La5AgSi3 (lanthanum silver silicide) (space group P-62m, hexagonal) by DFT (r2SCAN) → electrons per atom (filled shells, La 5d) 2.1, band centre from the Fermi level (filled shells, La 5d) -1.83 eV, electrons per atom (filled shells, La 4f) 0.2, band centre from the Fermi level (filled shells, La 4f) -1.25 eV, electrons per atom (filled shells, Ag 4d) 9.7, band centre from the Fermi level (filled shells, Ag 4d) -5.21 eV
La3Ag6In5 (space group Immm) by DFT (r2SCAN) → electrons per atom (filled shells, In 5s) 1.2, band centre from the Fermi level (filled shells, In 5s) -5.87 eV, electrons per atom (filled shells, In 5p) 2.4, band centre from the Fermi level (filled shells, In 5p) -2.26 eV
Cu3Au2Si (copper gold silicide) (space group Cm, monoclinic) by DFT (r2SCAN) → electrons per atom (filled shells, Cu 3d) 9.8, band centre from the Fermi level (filled shells, Cu 3d) -3.08 eV, electrons per atom (filled shells, Au 5d) 9.7, band centre from the Fermi level (filled shells, Au 5d) -5.45 eV, electrons per atom (filled shells, Si 3p) 3.3, band centre from the Fermi level (filled shells, Si 3p) -4.64 eV
Sr5Cr3F19 (strontium chromium fluoride) (space group P1, triclinic) by r²SCAN+U → electrons per atom (filled shells, Cr 3d) 3.9, band centre from the valence band top (filled shells, Cr 3d) -2.15 eV, electrons per atom (filled shells, F 2p) 5.7, band centre from the valence band top (filled shells, F 2p) -3.55 eV
Ba-Mg-Al-Sn compound Ba2MgAl3Sn4 (space group P-4m2, tetragonal) by DFT (r2SCAN) → electrons per atom (filled shells, Sn 5p) 3.3, band centre from the Fermi level (filled shells, Sn 5p) -2.85 eV
MgTa2B6 (magnesium tantalum boride) (space group P6/mmm, hexagonal) by DFT (r2SCAN) → electrons per atom (filled shells, Ta 5d) 3.9, band centre from the Fermi level (filled shells, Ta 5d) -4.68 eV, electrons per atom (filled shells, B 2p) 2.7, band centre from the Fermi level (filled shells, B 2p) -5.95 eV
La4BBrCl4 (space group C2/m) by r²SCAN+rVV10 → electrons per atom (filled shells, La 5d) 1.9, band centre from the Fermi level (filled shells, La 5d) -2.62 eV, electrons per atom (filled shells, La 4f) 0.1, band centre from the Fermi level (filled shells, La 4f) -2.78 eV, electrons per atom (filled shells, B 2p) 2.4, band centre from the Fermi level (filled shells, B 2p) -1.00 eV
Ca5B3N6 (space group Im-3m) by DFT (r2SCAN) → electrons per atom (filled shells, B 2p) 1.5, band centre from the Fermi level (filled shells, B 2p) -6.85 eV, electrons per atom (filled shells, N 2p) 4.5, band centre from the Fermi level (filled shells, N 2p) -6.07 eV
InTe2 (indium telluride) (space group C2/m, monoclinic) by r²SCAN+rVV10 → electrons per atom (filled shells, In 5s) 1.2, band centre from the Fermi level (filled shells, In 5s) -6.07 eV, electrons per atom (filled shells, In 5p) 1.8, electrons per atom (filled shells, Te 5s) 1.8, band centre from the Fermi level (filled shells, Te 5s) -11.23 eV, electrons per atom (filled shells, Te 5p) 4.2
ordered TiSe1.5S0.5 (space group Pm, monoclinic) by r²SCAN+rVV10 → electrons per atom (filled shells, Ti 3d) 2.7, band centre from the Fermi level (filled shells, Ti 3d) -3.12 eV, electrons per atom (filled shells, Se 4p) 4.5, band centre from the Fermi level (filled shells, Se 4p) -2.95 eV, electrons per atom (filled shells, S 3p) 4.6, band centre from the Fermi level (filled shells, S 3p) -3.47 eV
Sr2Ag4InSn3 (space group P-4m2) by DFT (r2SCAN) → electrons per atom (filled shells, Sn 5s) 1.6, band centre from the Fermi level (filled shells, Sn 5s) -7.35 eV, electrons per atom (filled shells, Sn 5p) 3.4, band centre from the Fermi level (filled shells, Sn 5p) -2.30 eV
Mn-Rh-Cu compound Mn3Rh4Cu (space group Pmmm, orthorhombic) by DFT (r2SCAN) → electrons per atom (filled shells, Mn 3d) 5.5, band centre from the Fermi level (filled shells, Mn 3d) -2.65 eV, electrons per atom (filled shells, Rh 4d) 8.4, band centre from the Fermi level (filled shells, Rh 4d) -2.51 eV, electrons per atom (filled shells, Cu 3d) 9.7, band centre from the Fermi level (filled shells, Cu 3d) -2.53 eV
LaMgZn2Ga2 (space group P-3m1) by DFT (r2SCAN) → electrons per atom (filled shells, La 5d) 2.5, band centre from the Fermi level (filled shells, La 5d) -2.03 eV, electrons per atom (filled shells, La 4f) 0.1, band centre from the Fermi level (filled shells, La 4f) -1.38 eV, electrons per atom (filled shells, Zn 3d) 9.9, band centre from the Fermi level (filled shells, Zn 3d) -7.57 eV
KAsO2 (space group Pbcm, orthorhombic) by DFT (r2SCAN) → electrons per atom (filled shells, O 2p) 5.0, band centre from the valence band top (filled shells, O 2p) -2.42 eV
Rb3LaAc2Se6 (rubidium lanthanum actinium selenide) (space group C2/m, monoclinic) by r²SCAN+rVV10 → electrons per atom (filled shells, Ac 5f) 0.5, band centre from the valence band top (filled shells, Ac 5f) -1.78 eV, electrons per atom (filled shells, Se 4p) 4.8, band centre from the valence band top (filled shells, Se 4p) -0.91 eV
Rb3K2NaI6 (space group C2/m) by r²SCAN+rVV10 → electrons per atom (filled shells, Rb 4p) 6.0, band centre from the valence band top (filled shells, Rb 4p) -9.47 eV, electrons per atom (filled shells, K 3p) 6.0, band centre from the valence band top (filled shells, K 3p) -12.23 eV, electrons per atom (filled shells, I 5p) 5.7, band centre from the valence band top (filled shells, I 5p) -0.57 eV
C11H11ClN2Sn (space group P-1) by r²SCAN+rVV10 → electrons per atom (filled shells, N 2p) 3.5, band centre from the valence band top (filled shells, N 2p) -5.28 eV, electrons per atom (filled shells, H 1s) 0.7, band centre from the valence band top (filled shells, H 1s) -5.96 eV, electrons per atom (filled shells, Sn 5s) 1.7, band centre from the valence band top (filled shells, Sn 5s) -4.78 eV
La3CuIn3Ge2 (lanthanum copper indium germanide) (space group P-62m, hexagonal) by DFT (r2SCAN) → electrons per atom (filled shells, In 5s) 1.1, band centre from the Fermi level (filled shells, In 5s) -5.57 eV, electrons per atom (filled shells, In 5p) 2.0, band centre from the Fermi level (filled shells, In 5p) -2.73 eV, electrons per atom (filled shells, Ge 4s) 1.4, band centre from the Fermi level (filled shells, Ge 4s) -8.29 eV
Zr-Ti-In compound Zr6TiIn5 (space group P2/m, monoclinic) by DFT (r2SCAN) → electrons per atom (filled shells, Zr 4d) 3.1, band centre from the Fermi level (filled shells, Zr 4d) -1.47 eV, electrons per atom (filled shells, Ti 3d) 2.8, band centre from the Fermi level (filled shells, Ti 3d) -1.06 eV, electrons per atom (filled shells, In 5s) 1.1, band centre from the Fermi level (filled shells, In 5s) -6.05 eV
TlGaPaCl6 (thallium gallium protactinium chloride) (space group P-31c, trigonal) by r²SCAN+rVV10 → electrons per atom (filled shells, Pa 6d) 2.1, electrons per atom (filled shells, Pa 5f) 1.8, band centre from the valence band top (filled shells, Pa 5f) -1.54 eV, electrons per atom (filled shells, Cl 3p) 5.3, band centre from the valence band top (filled shells, Cl 3p) -4.15 eV
Ce2Rh6P (space group Fm-3m) by DFT (r2SCAN) → electrons per atom (filled shells, Ce 5d) 2.4, band centre from the Fermi level (filled shells, Ce 5d) -2.88 eV, electrons per atom (filled shells, Ce 4f) 1.0, band centre from the Fermi level (filled shells, Ce 4f) -1.54 eV, electrons per atom (filled shells, Rh 4d) 8.2, band centre from the Fermi level (filled shells, Rh 4d) -2.59 eV
AgAuSb4 (silver gold antimonide) (space group P21/c, monoclinic) by r²SCAN+rVV10 → electrons per atom (filled shells, Sb 5p) 3.3, band centre from the Fermi level (filled shells, Sb 5p) -3.13 eV
Na3Al2(PO4)2F3 (space group Cmc21) by DFT (r2SCAN) → electrons per atom (filled shells, F 2p) 5.7, band centre from the valence band top (filled shells, F 2p) -3.90 eV
Mg2MoO4 (magnesium molybdenum oxide) (space group P4122, tetragonal) by r²SCAN+U → electrons per atom (filled shells, Mo 4d) 3.7, band centre from the valence band top (filled shells, Mo 4d) -3.62 eV, electrons per atom (filled shells, O 2p) 5.2, band centre from the valence band top (filled shells, O 2p) -3.46 eV
Na2ZnRhF7 (space group Imma) by DFT (r2SCAN) → electrons per atom (filled shells, Zn 3d) 9.9, band centre from the valence band top (filled shells, Zn 3d) -4.17 eV, electrons per atom (filled shells, Rh 4d) 7.1, band centre from the valence band top (filled shells, Rh 4d) -1.72 eV, electrons per atom (filled shells, F 2p) 5.7, band centre from the valence band top (filled shells, F 2p) -4.23 eV
Li-Pt compound LiPt2 (space group Fd-3m, cubic) by DFT (r2SCAN) → electrons per atom (filled shells, Pt 5d) 9.0, band centre from the Fermi level (filled shells, Pt 5d) -3.05 eV
Mg2Rh4AlGe (magnesium rhodium aluminum germanide) (space group P4/mmm, tetragonal) by DFT (r2SCAN) → electrons per atom (filled shells, Rh 4d) 8.6, band centre from the Fermi level (filled shells, Rh 4d) -2.70 eV, electrons per atom (filled shells, Al 3p) 2.3, band centre from the Fermi level (filled shells, Al 3p) -3.72 eV, electrons per atom (filled shells, Ge 4s) 1.4, band centre from the Fermi level (filled shells, Ge 4s) -9.85 eV
ordered V2W2.5Mo0.5 (space group P4/mmm, tetragonal) by DFT (r2SCAN) → electrons per atom (filled shells, V 3d) 3.9, band centre from the Fermi level (filled shells, V 3d) -1.65 eV, electrons per atom (filled shells, W 5d) 5.0, band centre from the Fermi level (filled shells, W 5d) -2.32 eV, electrons per atom (filled shells, Mo 4d) 5.3, band centre from the Fermi level (filled shells, Mo 4d) -2.81 eV
Ca-Cu-Cd compound Ca5Cu2Cd (space group I4/mcm, tetragonal) by DFT (r2SCAN) → electrons per atom (filled shells, Cu 3d) 9.9, band centre from the Fermi level (filled shells, Cu 3d) -2.99 eV, electrons per atom (filled shells, Cd 4d) 10, band centre from the Fermi level (filled shells, Cd 4d) -8.89 eV
Ba-Zn-In compound Ba6ZnIn5 (space group Cmmm, orthorhombic) by DFT (r2SCAN) → electrons per atom (filled shells, In 5p) 2.7, band centre from the Fermi level (filled shells, In 5p) -0.96 eV
Mg2Ni6N (space group Fm-3m) by DFT (r2SCAN) → electrons per atom (filled shells, Ni 3d) 8.9, band centre from the Fermi level (filled shells, Ni 3d) -2.07 eV, electrons per atom (filled shells, N 2p) 4.3, band centre from the Fermi level (filled shells, N 2p) -7.34 eV
Fe-Co-Ir compound Fe5CoIr6 (space group C2/m, monoclinic) by DFT (r2SCAN) → electrons per atom (filled shells, Fe 3d) 6.5, band centre from the Fermi level (filled shells, Fe 3d) -3.63 eV, electrons per atom (filled shells, Co 3d) 7.5, band centre from the Fermi level (filled shells, Co 3d) -3.66 eV, electrons per atom (filled shells, Ir 5d) 8.1, band centre from the Fermi level (filled shells, Ir 5d) -3.36 eV